When BHBr* → BH* + Br* on Mo(110) is calculated with non-spin-polarized r2SCAN+rVV10//rev-vdW-DF2 (remark: the same calculation in rev-vdW-DF2 missed its lab check; these minima needn't be the lowest), the forward barrier from the local minimum just before the transition state is 0.067 eV and the reverse barrier from the local minimum just after the transition state is 0.550 eV.
We ran non-spin-polarized r2SCAN+rVV10//rev-vdW-DF2 on the reaction CH2OH* → CH2* + OH* on IrAl(110) (remark: the same calculation in rev-vdW-DF2 missed its lab check; these minima needn't be the lowest) and found that its forward barrier from the local minimum just before the transition state is 0.401 eV and its reverse barrier from the local minimum just after the transition state is 0.484 eV.
When the reaction SiH3SiH2SiH2* → SiH2SiH2* + SiH3* on PtSi(011) is calculated with non-spin-polarized r2SCAN+rVV10//rev-vdW-DF2 (remark: the same calculation in rev-vdW-DF2 missed its lab check; these minima needn't be the lowest), the forward barrier from the local minimum just before the transition state is 0.467 eV and the reverse barrier from the local minimum just after the transition state is 1.271 eV.
When the reaction AlH(CH3)2Cl* + Rh(CO)2* → Al(CH3)2Cl* + RhH(CO)2* on RhAl(110) is calculated with non-spin-polarized r2SCAN+rVV10//rev-vdW-DF2 (remark: the same calculation in rev-vdW-DF2 missed its lab check; these minima needn't be the lowest), the forward barrier from the local minimum just before the transition state is 0.599 eV and the reverse barrier from the local minimum just after the transition state is 0.591 eV.
When the reaction Mo(N(CH3)2)* → Mo(CH3NCH2)* + H* on hexagonal MoSi2(10-11) is calculated with non-spin-polarized r2SCAN+rVV10//rev-vdW-DF2 in VASP (remark: the same calculation in rev-vdW-DF2 missed its lab check; these minima needn't be the lowest), the forward barrier from the local minimum just before the transition state is 0.596 eV and the reverse barrier from the local minimum just after the transition state is 0.253 eV.
When CHNH* → HCN* + H* on Ru(10-11) is calculated with non-spin-polarized r2SCAN+rVV10//rev-vdW-DF2 (remark: the same calculation in rev-vdW-DF2 missed its lab check; these minima needn't be the lowest), the forward barrier from the local minimum just before the transition state is 1.175 eV and the reverse barrier from the local minimum just after the transition state is 1.091 eV.
When decomposition of surface-bound CN into carbon and N adatoms on Rh(211) is calculated with non-spin-polarized r2SCAN+rVV10//rev-vdW-DF2 in VASP (remark: the same calculation in rev-vdW-DF2 missed its lab check; these minima needn't be the lowest), the forward barrier from the local minimum just before the transition state is 1.673 eV and the reverse barrier from the local minimum just after the transition state is 0.423 eV.
We ran non-spin-polarized r2SCAN+rVV10//rev-vdW-DF2 in VASP on the reaction CH3CH2CH2C* → CH3CH2CHC* + H* on θ-CuAl2(001) (remark: the same calculation in rev-vdW-DF2 missed its lab check; these minima needn't be the lowest) and found that its forward barrier from the local minimum just before the transition state is 1.236 eV and its reverse barrier from the local minimum just after the transition state is 0.567 eV.
We ran non-spin-polarized r2SCAN+rVV10//rev-vdW-DF2 in VASP on CH2OH(ads) → HCHO(ads) + H(ads) on NbSi2(10-12) (remark: the same calculation in rev-vdW-DF2 missed its lab check; these minima needn't be the lowest) and found that its forward barrier from the local minimum just before the transition state is 0.892 eV and its reverse barrier from the local minimum just after the transition state is 0.804 eV.
When the reaction CH3CH(CH3)O* → CH3CHCH3* + O* on Al3Ti(110) is calculated with non-spin-polarized r2SCAN+rVV10//rev-vdW-DF2 (remark: the same calculation in rev-vdW-DF2 missed its lab check; these minima needn't be the lowest), the forward barrier from the local minimum just before the transition state is 0.831 eV and the reverse barrier from the local minimum just after the transition state is 0.060 eV.
When CH3N(ads) → CH2N(ads) + H(ads) on RuAl(100) is calculated with non-spin-polarized r2SCAN+rVV10//rev-vdW-DF2 (remark: the same calculation in rev-vdW-DF2 missed its lab check; these minima needn't be the lowest), the forward barrier from the local minimum just before the transition state is 0.714 eV and the reverse barrier from the local minimum just after the transition state is 0.250 eV.
We ran non-spin-polarized r2SCAN+rVV10//rev-vdW-DF2 on the reaction Al(C2H5)* + H* → Al* + C2H6* on NiAl(110) (remark: the same calculation in rev-vdW-DF2 missed its lab check; these minima needn't be the lowest) and found that its forward barrier from the local minimum just before the transition state is 1.695 eV and its reverse barrier from the local minimum just after the transition state is 1.000 eV.
When the reaction Ti(CH3)Cl3* → Ti(CH2)Cl3* + H* on γ-TiAl(110) is calculated with non-spin-polarized r2SCAN+rVV10//rev-vdW-DF2 in VASP (remark: the same calculation in rev-vdW-DF2 missed its lab check; these minima needn't be the lowest), the forward barrier from the local minimum just before the transition state is 1.458 eV and the reverse barrier from the local minimum just after the transition state is 0.827 eV.
When the reaction cyclo[C(CHCH)CHCHCHCH]* → cyclo[C(CCH)CHCHCHCH]* + H* on CoAl(110) is calculated with non-spin-polarized r2SCAN+rVV10//rev-vdW-DF2 in VASP (remark: the same calculation in rev-vdW-DF2 missed its lab check; these minima needn't be the lowest), the forward barrier from the local minimum just before the transition state is 0.580 eV and the reverse barrier from the local minimum just after the transition state is 0.990 eV.
When the reaction SiI2OH* → SiI2* + OH* on CsCl-type RuSi(110) is calculated with non-spin-polarized r2SCAN+rVV10//rev-vdW-DF2 in VASP (remark: the same calculation in rev-vdW-DF2 missed its lab check; these minima needn't be the lowest), the forward barrier from the local minimum just before the transition state is 1.197 eV and the reverse barrier from the local minimum just after the transition state is 0.146 eV.
We ran non-spin-polarized r2SCAN+rVV10//rev-vdW-DF2 on the reaction Al(CH3)* → Al* + CH3* on Al3Sc(111) (remark: the same calculation in rev-vdW-DF2 missed its lab check; these minima needn't be the lowest) and found that its forward barrier from the local minimum just before the transition state is 1.385 eV and its reverse barrier from the local minimum just after the transition state is 0.997 eV.
We ran non-spin-polarized r2SCAN+rVV10//rev-vdW-DF2 in VASP on the reaction CH3C* → CH3* + C* on MnP-type RhSi(011) (remark: the same calculation in rev-vdW-DF2 missed its lab check; these minima needn't be the lowest) and found that its forward barrier from the local minimum just before the transition state is 1.818 eV and its reverse barrier from the local minimum just after the transition state is 1.354 eV.
We ran non-spin-polarized r2SCAN+rVV10//rev-vdW-DF2 in VASP on the reaction CCN* → CN* + C* on Mo3Si(110) (remark: the same calculation in rev-vdW-DF2 missed its lab check; these minima needn't be the lowest) and found that its forward barrier from the local minimum just before the transition state is 1.212 eV and its reverse barrier from the local minimum just after the transition state is 0.791 eV.
We ran non-spin-polarized r2SCAN+rVV10//rev-vdW-DF2 on the reaction Ti(N(CH3)2)2(NH2)* → Ti(N(CH3)2)(NH2)* + N(CH3)2* on TiN(100) (remark: the same calculation in rev-vdW-DF2 missed its lab check; these minima needn't be the lowest) and found that its forward barrier from the local minimum just before the transition state is 1.427 eV and its reverse barrier from the local minimum just after the transition state is 0.732 eV.
When the reaction CH* → C* + H* on C54-TiSi2(131) is calculated with non-spin-polarized r2SCAN+rVV10//rev-vdW-DF2 in VASP (remark: the same calculation in rev-vdW-DF2 missed its lab check; these minima needn't be the lowest), the forward barrier from the local minimum just before the transition state is 1.534 eV and the reverse barrier from the local minimum just after the transition state is 0.541 eV.
When the reaction cyclo[CH(SiCl)CHCHCHCH]* → (Cp)* + SiCl* on TaSi2(10-12) is calculated with non-spin-polarized r2SCAN+rVV10//rev-vdW-DF2 (remark: the same calculation in rev-vdW-DF2 missed its lab check; these minima needn't be the lowest), the forward barrier from the local minimum just before the transition state is 0.183 eV and the reverse barrier from the local minimum just after the transition state is 0.133 eV.
When the breakup of surface-bound CH2CO into adsorbed CH2 and CO fragments on the (111) face of CoSi2 is calculated with non-spin-polarized r2SCAN+rVV10//rev-vdW-DF2 in VASP (remark: the same calculation in rev-vdW-DF2 missed its lab check; these minima needn't be the lowest), the forward barrier from the local minimum just before the transition state is 0.472 eV and the reverse barrier from the local minimum just after the transition state is 1.249 eV.
When the reaction AlH2(acac)* → AlH(acac)* + H* on Ir(111) (acac: acetylacetonate) is calculated with non-spin-polarized r2SCAN+rVV10//rev-vdW-DF2 (remark: the same calculation in rev-vdW-DF2 missed its lab check; these minima needn't be the lowest), the forward barrier from the local minimum just before the transition state is 0.100 eV and the reverse barrier from the local minimum just after the transition state is -0.001 eV.
We ran non-spin-polarized r2SCAN+rVV10//rev-vdW-DF2 on the breakup of surface-bound Hf(NH3)Cl2 into adsorbed HfCl2 and NH3 fragments on the (100) face of HfN (remark: the same calculation in rev-vdW-DF2 missed its lab check; these minima needn't be the lowest) and found that its forward barrier from the local minimum just before the transition state is 0.910 eV and its reverse barrier from the local minimum just after the transition state is 0.436 eV.